The reaction N2H4(g) → NH2* + NH2* (dissociative adsorption; NH2 goes to the In rest atom and NH2 to the In adatom) at an adatom and the nearest rest atom (bare In and bare In) on 2×2 In adatom structure of clean InN(0001) (1.30 nm² cell) was studied in RPBE//r2SCAN+rVV10 (remark: not checked against measurements; its electronic state is in doubt), where its binding energy before reaction (negative if bound) equals -1.35 eV and its reaction energy relative to the separated reactants equals -2.77 eV.
The reaction Ge-O-H* + SiH(NMe2)3 → Ge-O-SiH(NMe2)2* + HNMe2 (next cycle's ligand exchange; following O-H* + GeCl4 → O-GeCl3* + HCl and then O-GeCl3* + H2O → O-GeCl2(OH)* + HCl and then O-GeCl2(OH)* + H2O → O-GeCl(OH)2* + HCl and then O-GeCl(OH)2* + H2O → O-Ge(OH)3* + HCl; the grafted Ge is bonded to one O of the surface) on α-cristobalite SiO2(101) surface with 4.9 single silanol groups/nm² (1.63 nm² cell) was studied in r2SCAN+rVV10 (remark: not checked against measurements), where its initial-state adsorption energy ΔE_ads (negative if energetically favourable) equals -1.23 eV, its ΔE_rxn (separated reactants → separated products) equals -1.06 eV, its reaction energy from separated reactants to separated products at the most favorable site found equals -1.19 eV, its ΔE_rxn from separated reactants to products still adsorbed on the surface equals -1.61 eV and its E_des of the gas-phase product equals 0.55 eV.